First-principles data

[PtCl5(OH)]2- (solvent: water), S = 0 state in an octahedral environment by ωB97M-V/SMD//B3LYP-D4 with no outer waters => WBI_min(Pt–Cl) 0.45, maximum Pt–Cl Wiberg bond index 0.47, WBO(Pt–OH) 0.48